Computed values

At the the Bethe-Salpeter equation for an X-ray absorption spectrum (on r2SCAN's bands) level, C6O2F4 (No. 14) (remark: at one of C's 3 sites) shows a cross-section at the first peak of the C K edge by the Bethe-Salpeter equation of 4.30 Mb.